Simulation summary

When one N2 molecule in low-density amorphous SiO2 (single-cell bottleneck, center-to-nearest-atom distance 2.66 Å in the pristine glass, closest approach 2.74 Å between N and O, evaluated at the transition state) is calculated with r2SCAN+rVV10 (remark: the glass is a bond-switching model; what the saddle joins is unconfirmed; the barrier is only a lower bound for its path; one of the path's saddles is unconfirmed, so the barrier may be too low), the highest harmonic frequency of the guest (host atoms fixed) is 2460 cm-1, the 2nd highest guest harmonic frequency in the frozen-host approximation is 180 cm-1, the 3rd highest harmonic frequency of the guest (host atoms fixed) is 140 cm-1, the 4th highest harmonic vibrational wavenumber of the guest in the rigid glass is 70 cm-1 and the 5th highest harmonic vibrational wavenumber of the guest in the rigid glass is 60 cm-1.